First-principles data

When a neutral Se vacancy (next to 1 Hg and 3 Zn) in HgZn4Se2Te3 (space group Cm) (30-atom cell) is calculated with HISS (remark: doubtful: the k-mesh, or the interpolation on it, may be too coarse), the computed gap between filled and empty levels is 0.049 eV.

When the (001) surface of CrCo4 (space group I4/m) (6.9 Å film) is calculated with r²SCAN (remark: doubtful: the cells may be in different spin or electronic states, so their differences needn't come from the stated change), the work function is 4.2 eV.

When Te_S (site 2 of 2) in a sheet of ZrS₂I₂ (1 of 12 replaced) is calculated with LDA (remark: doubtful: it includes the strain energy of another functional's geometry), the substitution energy is 0.9 eV.

We ran GGA-PBEsol on YAlSi(110) (space group I4₁md, No. 109) (slab thickness = 5.7 Å) and found that its density of states within about 0.2 eV of the Fermi level is 0.511 states/eV per atom.

We ran r2SCANh on Ga_Al in AlB₂P₃ (space group Pmm2, No. 25) (1 of 8 replaced) (remark: doubtful: the cell isn't fully relaxed) and found that its computed widest gap near the Fermi level is 1.214 eV and its computed gap between filled and empty levels is 1.214 eV.

We ran GGA-PBEsol on Fe_Mn in Mn₂B (dimanganese boride) (space group I4/mcm, No. 140) (1 of 16 replaced) and found that its density of states within about 0.4 eV of the Fermi level is 0.986 states/eV per atom, its spin polarisation near the Fermi level is 1.30 % and its net spin moment of the cell is 0.100 μB.

We ran rev-vdW-DF2 on a (110) film of CaY2Ru (about 10 Å thick (on the ordered crystal's own axes), with Mg for the outermost Ca) and found that its density of states within about 0.2 eV of the Fermi level is 0.891 states/eV per atom.

We ran HSE on Ta₄Nb₄Mo (space group I4/mmm, No. 139) and found that its computed band gap is 0.0 eV.

When Ta₃B₂ (space group P4/mbm, No. 127) is calculated with HSE12s, the density of states within about 0.4 eV of the Fermi level is 0.227 states/eV per atom.

When C substituting for N in UNCl (space group P4/nmm) (1 in 8) is calculated with OFR2, the net spin moment of the cell is 15 μB and the largest spin moment on one atom is 1.913 μB.

We ran r²SCAN on Sn3Si2C (space group Cm) and found that its density of states within about 0.4 eV of the Fermi level is 0.389 states/eV per atom.

When neutral Caᵢ in CaSb (space group P6̄2m, No. 189) (36-atom host supercell, Sb-rich regime) is calculated with TM (remark: doubtful: it includes the strain energy of another functional's geometry), the defect formation energy is 0.8 eV.

We ran HSE on In₂Te(100) (space group Cmcm, No. 63) (slab thickness = 8.7 Å) and found that its density of states within about 0.2 eV of the Fermi level is 0.284 states/eV per atom.

When the (001) surface of Au3Ga2Al (space group Pmmn) (10.5 Å film) is calculated with N12 (remark: doubtful: it includes the strain energy of another functional's geometry), the surface energy is 0.8 J/m2.

We ran GGA-PBEsol on the (010) surface of Sc2InN3 (space group C2/c) (9.6 Å film) and found that its surface energy is 2.2 J/m2.

We ran r²SCAN on RbAgCl₃ (space group C2/c, No. 15) and found that its volume is 30 Å³/atom.